[r2SCAN] SrHfN2 (P4/nmm), at 600 K: lattice thermal conductivity within one 100 nm grain (a) = 3.0 W/(m K), lattice thermal conductivity within one 100 nm grain (b) = 3.0 W/(m K), lattice thermal conductivity within one 100 nm grain (c) = 2.3 W/(m K)
[r²SCAN and PBEsol+U] Bi2RuO6 (C2/m): strongest infrared line = 587 cm-1, strongest infrared line's intensity = 4464 km/mol, total infrared intensity = 17614 km/mol, highest polar longitudinal frequency = 823 cm-1